Crystal	System	Theory	Remark	Result
amorphous Ga-Zn-O with Ga:Zn = 5:1	Ga atom (bonded to 4 O at 1.83 to 1.85 Å) (the higher in coupling of 2 such), melt-quench model no. 6, without defects	HSE06 on r²SCAN geometries	such values missed their lab check; a learned potential made the glass; the sign means little, as η is near 1	⁷¹Ga quadrupolar coupling constant C_Q -15.5 MHz
amorphous In-Ga oxide (In:Ga = 1:5)	Ga atom (bonded to 4 O; 3.20 Å from the defect) at an O vacancy (charge +2; the missing O was bonded to 3 Ga; nearest metals Ga at 2.1 Å, Ga at 2.5 Å, Ga at 2.8 Å, Ga at 3.1 Å and Ga at 3.2 Å)	HSE06 on r²SCAN geometries	such values missed their lab check; a learned potential made the glass	⁷¹Ga quadrupolar coupling constant C_Q 21.3 MHz
non-crystalline Ga2O3	Ga atom (bonded to 4 O at 1.83 to 1.91 Å) (the lower in coupling of 2 such), melt-quench model no. 6, without defects	DFT-r2SCAN	such values missed their lab check; a learned potential made the glass	⁷¹Ga quadrupolar coupling constant C_Q 24.2 MHz; EFG asymmetry parameter η 0.78
amorphous Ga-Zn oxide (Ga:Zn = 2:1)	Ga atom (bonded to 4 O and 1 H; to 4 O without the defect; 1.69 Å from the defect) at interstitial H (charge -1; as H on metal; nearest metals Zn at 1.7 Å, Ga at 1.7 Å, Ga at 2.8 Å, Ga at 3.0 Å and Ga at 3.4 Å)	DFT-r2SCAN	such values missed their lab check; a learned potential made the glass; usually not the lowest form at this charge	⁷¹Ga quadrupolar coupling constant C_Q 14.2 MHz; EFG asymmetry parameter η 0.13